Formula, Case, Functional, Remark, Ta 4f7/2 relative binding energy (substrate line set to zero) [eV]
"uncovered, distorted (100) face of TaN in its cubic phase", "surface Ta atom (bonded to 5 N, and to C of the adsorbate; 0.7 Å below the adsorbate-free surface's top heavy atom) beside reacted hexafluorobutadiene (split into C4F2 (on N and Ta) and 4 × F (on Ta)), adsorbate coverage of 0.65 per nm²", PBEsol ΔSCF on r²SCAN+rVV10 geometries, "its lab check passed, but had no case like this; the thin slab distorts; the surface is metastable, as it has a lower form; the slab is probably too thin, so it may be 0.4 eV off; other products may be lower", -0.72